- free-standing (001) slab of polar orthorhombic (Pca21) HfO$_{2}$ with 6 cation layers, polar axis along c, 1×2 supercell (52 Å²) with 2 OH⁻ adsorbed on the positive surface and 2 H⁺ on the negative, 1 Ti substituting for Hf in the positive surface's outermost cation layer: r2SCAN on r2SCAN+rVV10 geometries (remark: the same calculation in r2SCAN+rVV10 missed its lab check) segregation energy from the film's middle (negative if favorable) -0.971 eV per Ti